## Cs3NaHf2O6 (cesium sodium hafnium oxide) [Ama2], temperature: 300
Boltzmann equation in PET-MAD, on a structure that the potential relaxed and DFT didn't results
average κ_L at room temperature (MLIP, BTE): 0.87 W/m·K
MLIP-BTE lattice thermal conductivity κ_L in the best-conducting direction at room temperature: 1.29 W/m·K
MLIP-BTE phonon thermal conductivity at room temperature, minimised over all directions: 0.54 W/m·K
MLIP-based Boltzmann-transport lattice thermal conductivity anisotropy (highest/lowest direction) at room temperature: 2.38
mean lattice contribution to the thermal conductivity at room temperature with all elements monoisotopic (Boltzmann equation, machine-learnt potential): 0.87 W/m·K
MLIP-BTE average phonon linewidth normalized by frequency at room temperature: 4.50 %